Compound	Symmetry	Case	Functional	Result
HfRuRhIn	#215	+3% (111) biaxial strain	r2SCAN meta-GGA	cell volume per atom 17 Å³/atom
Na₂ZnSnSe₄	#42	-	HSE06 hybrid DFT	mass per unit volume 4.677 g/cm3; mean distance to the closest neighbouring atom 2.672 Å; cell parameter a 10.84 Å; b lattice parameter 10.87 Å; cell length c 19.75 Å